orthorhombic tridymite (SiO₂) (C222₁), neutral v_O (site 2 of 3), supercell size: 36 atoms; PBEsol; mean outward relaxation of the nearest neighbours around the defect -0.473 angstrom
Sc₅InN₆ (P2/m), neutral v_N (site 4 of 4), supercell size: 24 atoms; PBEsol; mean outward relaxation of the nearest neighbours around the defect 0.071 angstrom; largest atomic shift in the host crystal 0.076 angstrom
Ti3TlC (Pm-3m), neutral C vacancy, 35-atom cell; PBEsol; mean outward relaxation of the nearest neighbours around the defect -0.037 angstrom; largest atomic shift in the host crystal 0.039 angstrom
InS (P-6m2), neutral In vacancy (site 1 of 2), 32-atom cell; PBE+D3(BJ); mean outward relaxation of the nearest neighbours around the defect -0.381 angstrom; largest atomic shift in the host crystal 1.522 angstrom
ordered Hf₀.₅Zr₀.₅ (P6̄m2), neutral v_Zr, supercell size: 36 atoms; PBE; mean outward relaxation of the nearest neighbours around the defect -0.020 angstrom; largest atomic shift in the host crystal 0.043 angstrom
LuAu2In (Fm-3m), neutral In vacancy, 32-atom cell; r2SCAN; mean outward relaxation of the nearest neighbours around the defect -0.154 angstrom; largest atomic shift in the host crystal 0.154 angstrom
ordered Ge₀.₈₇₅Si₀.₁₂₅ (Amm2), neutral v_Si, supercell size: 32 atoms; PBE; mean outward relaxation of the nearest neighbours around the defect -0.241 angstrom; largest atomic shift in the host crystal 0.310 angstrom
InGaAlP₃ (Cm), neutral In_P (next to 2 Al, 1 Ga and 1 In), (100) biaxial strain ε = +1.6% (indexed on the ordered crystal's axes), 36 atoms per cell; PBEsol; mean outward relaxation of the nearest neighbours around the defect 0.196 angstrom; largest atomic shift in the host crystal 0.253 angstrom
ordered Sn₀.₁₂₅Si₀.₃₇₅Ge₀.₅ (Pmm2), neutral v_Si (site 2 of 2), supercell size: 32 atoms; PBE; mean outward relaxation of the nearest neighbours around the defect -0.290 angstrom; largest atomic shift in the host crystal 0.679 angstrom
GeSiN₂O (Cm), neutral v_N (next to 2 Ge and 1 Si), supercell size: 30 atoms; LDA; mean outward relaxation of the nearest neighbours around the defect -0.112 angstrom; largest atomic shift in the host crystal 0.260 angstrom
ScTiN2 (Pmmn), neutral Ti vacancy, 32-atom cell; PBE; mean outward relaxation of the nearest neighbours around the defect 0.111 angstrom; largest atomic shift in the host crystal 0.146 angstrom
YSc₂AlN₄ (R3m), neutral v_Al, supercell size: 32 atoms; LDA; mean outward relaxation of the nearest neighbours around the defect 0.134 angstrom; largest atomic shift in the host crystal 0.148 angstrom
Ba₃P₄ (Cc), neutral v_Ba (site 2 of 2), supercell size: 28 atoms; r2SCAN; mean outward relaxation of the nearest neighbours around the defect 0.028 angstrom; largest atomic shift in the host crystal 0.246 angstrom
ordered ZrS₁.₅Te₀.₅ (P3m1), neutral v_S (site 1 of 3), supercell size: 24 atoms; PBE+D3(BJ); mean outward relaxation of the nearest neighbours around the defect 0.259 angstrom; largest atomic shift in the host crystal 1.045 angstrom
Ge₅Si₂C₅ (Pm), neutral v_Si (3-fold site), supercell size: 24 atoms; PBEsol; mean outward relaxation of the nearest neighbours around the defect 0.003 angstrom; largest atomic shift in the host crystal 1.989 angstrom
MgCdZn₄O₆ (Cm), neutral Mg_Zn (site 3 of 4), supercell size: 24 atoms; PBEsol; mean outward relaxation of the nearest neighbours around the defect -0.004 angstrom; largest atomic shift in the host crystal 0.012 angstrom
RuNiAgAl₂ (I4mm), neutral Al_Ag, supercell size: 25 atoms; PBE; mean outward relaxation of the nearest neighbours around the defect -0.030 angstrom; largest atomic shift in the host crystal 0.123 angstrom
BaAlGe (P6̄m2), neutral v_Al, supercell size: 24 atoms; r2SCAN; mean outward relaxation of the nearest neighbours around the defect -0.075 angstrom; largest atomic shift in the host crystal 0.155 angstrom
Ge₇SeTe₆ (R3), neutral Ge_Te (site 1 of 2), supercell size: 28 atoms; r2SCAN; mean outward relaxation of the nearest neighbours around the defect -0.192 angstrom; largest atomic shift in the host crystal 0.296 angstrom
Na₆MgO₄ (P6₃mc), neutral v_Mg, supercell size: 44 atoms; PBE; mean outward relaxation of the nearest neighbours around the defect 0.159 angstrom; largest atomic shift in the host crystal 0.214 angstrom
chalcopyrite CuInSe₂, neutral Cu_Se, supercell size: 32 atoms; PBEsol; mean outward relaxation of the nearest neighbours around the defect -0.037 angstrom; largest atomic shift in the host crystal 0.396 angstrom
ordered InP₀.₇₅Sb₀.₂₅ (P3m1), neutral v_In (site 3 of 4), supercell size: 32 atoms; PBE; mean outward relaxation of the nearest neighbours around the defect -0.126 angstrom; largest atomic shift in the host crystal 0.175 angstrom
W3MoS8 (Pmm2), neutral Mo-on-S antisite (site 3 of 4), 24-atom cell; rev-vdW-DF2; mean outward relaxation of the nearest neighbours around the defect -0.049 angstrom; largest atomic shift in the host crystal 0.068 angstrom
MgTe (P6₄22), neutral v_Te, supercell size: 24 atoms; r2SCAN; mean outward relaxation of the nearest neighbours around the defect -0.293 angstrom; largest atomic shift in the host crystal 0.353 angstrom
O1-NiO₂ (P3̄m1), neutral v_Ni, (0001)-oriented, in-plane biaxial strain of -0.5%, supercell size 27 atoms; PBE+D3(BJ); mean outward relaxation of the nearest neighbours around the defect 0.101 angstrom; largest atomic shift in the host crystal 0.104 angstrom
CdZn2O3 (P63mc), neutral Cd vacancy, 36-atom cell; PBEsol; mean outward relaxation of the nearest neighbours around the defect 0.026 angstrom; largest atomic shift in the host crystal 0.223 angstrom
ordered Sn₀.₅Si₀.₅O₂ (Cmmm), neutral v_Si, biaxial ε∥ = +2% on (001) ≡ {001}_tet, 24 atoms/cell; PBEsol; mean outward relaxation of the nearest neighbours around the defect 0.221 angstrom; largest atomic shift in the host crystal 0.368 angstrom
ZrCuSi₂ (P4/nmm), neutral v_Cu, supercell size: 32 atoms; PBEsol; mean outward relaxation of the nearest neighbours around the defect -0.059 angstrom; largest atomic shift in the host crystal 0.179 angstrom
MgSc₄CdAl₂ (R3̄m), neutral Al_Cd, supercell size: 32 atoms; LDA; mean outward relaxation of the nearest neighbours around the defect -0.034 angstrom; largest atomic shift in the host crystal 0.035 angstrom
Mg₄GeSiO₈ (Ima2), neutral v_Mg (site 3 of 4), supercell size: 28 atoms; PBE; mean outward relaxation of the nearest neighbours around the defect 0.147 angstrom; largest atomic shift in the host crystal 0.213 angstrom
Y₆AlGaC₂ (Fm3̄m), neutral v_Y, supercell size: 30 atoms; r2SCAN; mean outward relaxation of the nearest neighbours around the defect 0.144 angstrom; largest atomic shift in the host crystal 0.144 angstrom
anti-Th3P4-type La₄Sb₃, neutral v_Sb, supercell size: 28 atoms; PBEsol; mean outward relaxation of the nearest neighbours around the defect 0.033 angstrom; largest atomic shift in the host crystal 0.090 angstrom